Task: estimate the PET-OMAD-S (machine-learned potential) result for RuMo2Nb3 [P4/mmm].
Answer: bulk modulus K 215 GPa

Q: What does EAM (force field) give for Mo2TaTi2 [R-3m]?
A: The bulk modulus K is 166 GPa.

Task: estimate the PBEsol result for CdCu2GeTe2Se2 [C2].
Answer: bulk modulus K 59 GPa

Task: estimate the PBEsol result for AuLuSi [P63/mmc].
Answer: bulk modulus K 113 GPa

Task: estimate the GAM result for NiCoHfSi2 [I-4m2].
Answer: bulk modulus K 213 GPa

Task: estimate the PET-OMAD-S (machine-learned potential) result for In2ScN3 [Imm2].
Answer: bulk modulus K 134 GPa

Task: estimate the PBEsol result for Cs2Li4LaAcAs4 [C2/m].
Answer: bulk modulus K 31 GPa

Q: What does HSE06 give for Ni4RhTa [F-43m]?
A: The bulk modulus K is 256 GPa.

Q: What does PBEsol give for PtV7 [Im-3m]?
A: The bulk modulus K is 221 GPa.

Task: estimate the MACE-MPA-0 (machine-learned potential) result for Cu3NCl2I [Pm].
Answer: bulk modulus K 20 GPa

Task: estimate the PBEsol result for Al5RhTi2 [Cmmm].
Answer: bulk modulus K 133 GPa

Task: estimate the PET-OMAD-S (machine-learned potential) result for barium pernitride (BaN2) [I4/mmm].
Answer: bulk modulus K 64 GPa

Q: What does PBEsol give for ordered GaAlTe0.5Se2.5 [P1]?
A: The bulk modulus K is 29 GPa.

Q: What does PBEsol give for AgCuSb [F-43m]?
A: The bulk modulus K is 96 GPa.

Q: What does HSE06 give for Cd5Ba [P6/mmm]?
A: The bulk modulus K is 39 GPa.

Q: What does PBEsol give for Sr5BaSPo3Te2 [Cm]?
A: The bulk modulus K is 35 GPa.